Calculated properties

When Ca6Ge2O (Fm-3m, no. 225) (constrained to the Ca6Sn2O lattice) is calculated with HSE06, the softest optical mode frequency at q = 0 (negative if unstable) is -68.35 cm-1.
When MgBa4Te5 (R-3m, no. 166) is calculated with HSE06, the computed direct band gap is 2.566 eV and the directionally averaged hole effective mass (harmonic mean) is 0.491 m_0.